DFT results

## amorphous SiO2 with a surface OH density of 4.1 nm⁻², etch step (*O)2SiF2 + CH2F2(g) → (*O)SiF3 + *OCH2F (CH2F2 breaking the Si-O back bond; once the site has reacted with 1 HF), at the silicon atom that originally has 1.57 and 1.58 Å Si-F bonds and 1.60 and 1.61 Å Si-O bonds, losing the 1.61 Å bond, 1.45 nm² per cell
transition-state theory on RPBE//r2SCAN+rVV10 results
remark: r2SCAN+rVV10 missed its lab check on barriers; one patch of a glass that a learned potential made; one site of one small amorphous model; the surface is metastable, as it has a lower form
log10 of the reaction rate per free site in s⁻¹ from the gas phase at 1 Torr and 25 °C: -42.9
log10 of the reaction rate per free site in s⁻¹ from the gas phase at 1 Torr and 250 °C: -23.9
log10 of the reaction rate per free site in s⁻¹ from the gas phase at 1 Torr and 600 °C: -13.6

## the reaction AlHI* → AlH* + I* on Mo(110)
harmonic transition-state theory on optB88-vdW//rev-vdW-DF2 results
remark: the same calculation in rev-vdW-DF2 missed its lab check on barriers
log10 kb (s⁻¹ per site, unit coverages) at 300 °C: 9.1

## free-standing α-Al2O3(01-12) slab (corundum, R-3c) with 8 cation layers, pristine surface, indexed using lattice parameters 4.8, 4.8 and 13.0 Å
r2SCAN+rVV10 results
remark: not checked against measurements
mean QTAIM charge of the cations in cation plane 1 from the surface (top and bottom averaged): 2.50 e
mean QTAIM charge of the cations in cation plane 2 from the surface (top and bottom averaged): 2.51 e
mean QTAIM charge of the cations in cation plane 3 from the surface (top and bottom averaged): 2.52 e
mean QTAIM charge of the cations in cation plane 4 from the surface (top and bottom averaged): 2.52 e

## aqueous cleavage of the Si-N bond of Si(NH2)2(OH)-NHSiH3 (a cluster model of silicon nitride) by H2O2 (keeping its O-O bond), 3 additional explicit water molecules, 1 M etchant, associative mechanism
r2SCAN-D4/SMD//B3LYP-D4 results
remark: this method missed its lab check
Gibbs free energy of association of the separated reactants into the reactant complex at 25 °C: 2.0 kJ mol⁻¹
Gibbs free energy of the first transition state (Si-O bond formation) relative to the separated reactants at 25 °C: 52.8 kJ mol⁻¹
Gibbs energy change from the separated reactants to the first intermediate (adduct) at 25 °C: -15.0 kJ mol⁻¹
ΔG(IM2) relative to isolated reactants (adduct, T = 25 °C): 9.2 kJ mol⁻¹
TS3 free energy referenced to the free reactants (H transfer, 25 °C): 21.5 kJ mol⁻¹
ΔG(separated reactants → adduct IM3) at 25 °C: 11.9 kJ mol⁻¹

## β-silicon nitride, Nb on the Si site, total magnetic moment 0 μB for q = -3 and 1 μB for q = -4, metastable configuration at q = -3
DD-r2SCAN + one-dimensional multiphonon theory with HSE06 coupling results
remark: one charge is never the lowest (negative U); an unsure charge correction; the repulsion is overstated; such values missed their lab check badly, and real capture can be far faster
σn (direct multiphonon, 300 K, q = -3): 2.7e-24 cm²

## SiH2Cl2 on fluorinated β-phase Ga2O3(010) with terminal and bridging F densities of 2.9 and 8.7 nm⁻², coverage 0.73 × 10¹⁴ cm⁻², molecular state
HSE06-D3//r2SCAN+rVV10 results
remark: not checked against measurements; the surface is metastable, as it has a lower form; at best metastable, as a reacted form is lower in r2SCAN+rVV10
energy of adsorption, negative when adsorption is favorable: -0.82 eV

## 4H-SiC(0001), with one OH on each top Si atom, band of the rock of CH3 bonded to Si (mixed with the antisymmetric Si-C stretch of CH3 bonded to Si; the 2nd highest in wavenumber of 3 such; 2 modes per cell) at the reacting site after the step O-H* + SiMe3(NMe2) → O-SiMe3* + HNMe2, 1.0 nm² cell
r2SCAN+rVV10 results
remark: not checked against measurements; an idealized termination; the product may have lower forms
IR band intensity per simulation cell (electric field along the surface normal): 1.8 km/mol

## 2H-tungsten diselenide, Pt in an interstitial position
DFT-HSE06 results
remark: a lower state may be missing; a further charge may be stable; this method missed its lab check
only stable charge state q: 0.00 e